First-principles data

Crystal  Space group  Method  Result
CuInSe3Sr  P21/m, no. 11  r2SCAN+rVV10  electron occupation of the 3d subshell per copper atom 9.8; mean energy of the filled copper 3d states measured from the valence band edge -2.14 eV; electron occupation of the 5s subshell per indium atom 1.0; mean energy of the filled indium 5s states measured from the valence band edge -6.70 eV; electron occupation of the 5p subshell per indium atom 1.6; electron occupation of the 4p subshell per selenium atom 4.9
AgC2Cs  P42/mmc, no. 131  r2SCAN shifted to the HSE06 gap  real part of the refractive index at 589 nm with the electric field perpendicular to c 1.94; RI at 589 nm (along c) 1.72
Al2Br8Fe  C2/m, no. 12  r2SCAN+U+rVV10  hole effective mass at 20° from [10−1] 3.2 m0; hole effective mass along b 8.7 m0; hole effective mass at 20° from [101] 20 m0
Y3MgRhIr2Zn2  Amm2  r2SCAN  unscreened free-carrier plasma energy ħω_p 3.66 eV; lowest principal unscreened plasma frequency 3.33 eV; energy of the lowest plasmon mode 13.81 eV; Q_LSP (−ε′/ε″) at 633 nm 0.10; solar absorptance αs (opaque) 40 %; visible light transmission (VLT) through a 10 nm film 22 %
CuS8Sc4Y  R3m, no. 160  r2SCAN  mean Bader charge on yttrium atoms 2.02 e; mean Bader charge on copper atoms 0.61 e; mean Bader charge on scandium atoms 1.88 e; mean Bader charge on sulfur atoms -1.27 e
Ca2HfTaP4  P2/m  r2SCAN  electron occupation of the 5d subshell per hafnium atom 2.9; electron occupation of the 5d subshell per tantalum atom 3.8; electron occupation of the 3p subshell per phosphorus atom 4.2; P 3p-band center vs. EF (occupied states) -3.19 eV
O4SnW  P2/c, no. 13  r2SCAN  hole effective mass at 18° from [101] 0.51 m0; hole effective mass along b 0.66 m0; hole effective mass at 18° from [10−1] 3.7 m0
SnTaTe2  P63/mmc, no. 194  r2SCAN+rVV10  free-carrier plasma frequency 3.52 eV; rms electron group velocity at EF 5.18 ×10⁵ m/s; ρλ 25.1 ×10⁻¹⁶ Ω m²; lowest Drude plasma frequency 1.96 eV; ħω_p (max) 4.08 eV; resistivity × MFP along the best axis 20.1 ×10⁻¹⁶ Ω m²